[r2SCAN meta-GGA] Si vacancy near the SiO2 interface with fully relaxed (001)-oriented Si0.5Ge0.5, 4.9 angstroms inside the Si0.5Ge0.5 from interface 2, at a site with 2 Ge and 2 Si bonds (remark: one site in one model; the defect moves or rebonds away from this site; its rebonding leaves an atom further out short of a bond; the same calculation in HSE06 missed its lab check): thermodynamic charge transition level ε(0/-2) referenced to the Si0.5Ge0.5 valence band maximum = 0.03 eV